compound  space group  case  theory  remark  result  experiment
ZrZnGa₂  No. 123  neutral vacant Zn site, relative to the pure elements, supercell of 32 atoms  HSE  doubtful: it includes the strain energy of another functional's geometry  ΔE_f 0.78 eV  -
(100) TaRu₂Ge surface  No. 139  thickness t = 6.2 Å  r2SCAN+SOC  -  surface energy γ 2.43 J m-2  -
InAl₂As₃  No. 9  -  PET-OMat-S (machine-learned potential)  -  Voigt–Reuss–Hill shear modulus 33.90 GPa; VRH Young's modulus 85.69 GPa; Poisson's ratio (Hill) 0.264; calculated Vickers hardness (empirical relation) 5.118 GPa; longitudinal acoustic velocity (polycrystalline average) 4.959 km s⁻¹; aggregate shear-wave velocity V_S 2.808 km s⁻¹  -
(110) Fe₅WSi₄ surface  No. 123  thickness t = 7.7 Å  r²SCAN  -  calculated E_gap 0.00 eV  -
Sc₂ZrAl₆  No. 191  -  GGA-PBEsol  without LO-TO splitting  top zone-centre optical mode 419 1/cm  -
ScTeS  No. 63  substitutional I on the Te site, 1 in every 12 substituted  TM  doubtful: it includes the strain energy of another functional's geometry  substitution energy -0.15 eV  -
Hf₂NiSi₂  No. 127  -  HSE  -  V/N 15.6 Å3/atom  -
Co₇Al  No. 225  neutral B interstitial defect, supercell size: 32 atoms  r²SCAN  doubtful  M_tot per cell 44.63 μB  -
(100) MgCd₄O₅ surface  No. 82  thickness t = 11.8 Å  mTASK  -  calculated minimum direct energy gap 0.854 eV  -
rock-salt HoSb  -  -  LDA  -  electronic density of states near the Fermi level (within about 0.2 eV) 8.837 states/eV per atom; average v_F 0.328 10⁵ m/s; spin polarisation of the electronic states near the Fermi level -96.04 %; largest atomic spin magnetic moment 3.641 μB  ordered moment = 9.3 μB (for Ho)
Hf₂TiSi₂  No. 127  -  SevenNet-0 (machine-learned potential)  -  V/N 17.3 Å3/atom  -
In₃Ga₅Se₄S₄  No. 6  2D sheet, number of layers: 2  PET-OMat-S+D3(BJ) (machine-learned potential)  -  cleavage energy 0.30 J m-2  -
Pb₄SnS₂Se₃  No. 160  -  r²SCAN  -  lattice constant a 4.288 Å; c lattice constant 52.52 Å  -
(001) Ta₃W₂C₅ surface  No. 71  thickness t = 15.5 Å  HSE  -  calculated E_gap 0.00 eV  -
BaGa2Si2  Cmcm  neutral Ga vacancy, 30-atom cell  r2SCAN+rVV10  -  electronic density of states near the Fermi level (within about 0.4 eV) 0.236 states/eV per atom  -
(100) Fr₂RbNbTe₄ surface  No. 121  thickness t = 13.8 Å  r²SCAN  doubtful: the cells may differ in a second way, such as a distortion that only some of them made, so their differences needn't come from the stated change  conduction band minimum below the vacuum level 3.60 eV  -
Li2BaCaP2  P-3m1  neutral Ca vacancy, 54-atom cell  HSE  -  calculated maximum gap around the Fermi energy 1.460 eV; calculated electronic gap between occupied and empty levels 0.000 eV  -
(112̄0) Ta₂AlC surface  No. 160  thickness t = 6.1 Å  r²SCAN  -  average nearest-neighbor distance 2.226 Å; slab thickness between the outermost nuclei 4.580 Å; shortest interatomic distance d_min 2.027 Å  -
Ge₂SeTe  No. 26  2D sheet, number of layers: 2  r2SCAN+rVV10  doubtful: the cells may differ in a second way, such as a distortion that only some of them made, so their differences needn't come from the stated change  cleavage energy 0.54 J m-2  -
VPt₂S₃Se₃  No. 8  2D sheet, number of layers: 2  r2SCAN+D3(BJ)  doubtful  conduction band minimum below the vacuum level 4.92 eV  -
WFe₂Al  No. 123  -  GGA-PBEsol  -  Debye temperature (elastic) 469.4 K  -
(001) Hf₂CoN₂ surface  No. 139  thickness t = 17.4 Å  LDA  doubtful: it includes the strain energy of another functional's geometry  surface energy γ 1.97 J m-2  -
(001) scheelite-type CsTcO₄ surface  -  thickness t = 13.9 Å  r²SCAN  -  IP 7.65 eV  -
infinite-layer SrCuO2  P4/mmm  Mg substituting for Sr, 1 in 8  r2SCAN+D3(BJ)  -  electronic density of states near the Fermi level (within about 0.4 eV) 0.190 states/eV per atom  -